First-principles data

Within transition-state theory on r²SCAN+rVV10, Ir/Cu(111) (single adatom, B step, triangular microfacet) (remark: this method missed its lab check on barriers; the adatom is metastable, as it's lower once it enters or rearranges the surface; the prefactor is assumed, and may be tenfold off; only a scale, as the barrier is under 3 kT) is found to have a per-path rate constant for interlayer exchange down the step at 25 °C of 3.8e+11 s⁻¹, a per-path rate constant for interlayer exchange down the step at 100 °C of 5.3e+11 s⁻¹, a per-path rate constant for interlayer exchange down the step at 250 °C of 7.6e+11 s⁻¹ and a per-path rate constant for interlayer exchange down the step at 400 °C of 9.4e+11 s⁻¹. Within transition-state theory on RPBE with PBEsol's prefactor, a single Rh adatom at an Ni-substituted A-type step of Rh(111), with every second edge atom replaced by Ni (remark: the same calculation in r2SCAN+rVV10 missed its lab check on barriers; the slab's magnetism may be an artefact; the added element's arrangement is assumed; the prefactor is assumed, and may be tenfold off) is found to have a per-path rate constant for interlayer exchange down the step at 25 °C of 1e+08 s⁻¹, a per-path rate constant for interlayer exchange down the step at 100 °C of 7.7e+08 s⁻¹, a per-path rate constant for interlayer exchange down the step at 250 °C of 7.8e+09 s⁻¹ and a per-path rate constant for interlayer exchange down the step at 400 °C of 2.8e+10 s⁻¹. a single Mo adatom at a close-packed step, with Ti in every second site of its edge, of Mo(110) was studied in transition-state theory on RPBE with PBEsol's prefactor (remark: the same calculation in r2SCAN+rVV10 missed its lab check on barriers; the adatom is metastable, as it's lower once it enters or rearranges the surface; the added element's arrangement is assumed; the prefactor is assumed, and may be tenfold off), where its per-path rate constant for interlayer exchange down the step at 25 °C equals 1.1 s⁻¹, its per-path rate constant for interlayer exchange down the step at 100 °C equals 310 s⁻¹, its per-path rate constant for interlayer exchange down the step at 250 °C equals 200000 s⁻¹ and its per-path rate constant for interlayer exchange down the step at 400 °C equals 7.4e+06 s⁻¹. Within transition-state theory on RPBE with PBEsol's prefactor, a Ru(0001) B step with a triangular microfacet, In at every third edge position and a single Ru adatom at it (remark: the same calculation in r2SCAN+rVV10 missed its lab check on barriers; the adatom is metastable, as it's lower once it enters or rearranges the surface; functionals disagree on its spin; the added element's arrangement is assumed; the prefactor is assumed, and may be tenfold off) is found to have a per-path rate constant for interlayer exchange down the step at 25 °C of 6e+07 s⁻¹, a per-path rate constant for interlayer exchange down the step at 100 °C of 5.4e+08 s⁻¹, a per-path rate constant for interlayer exchange down the step at 250 °C of 6.7e+09 s⁻¹ and a per-path rate constant for interlayer exchange down the step at 400 °C of 2.7e+10 s⁻¹.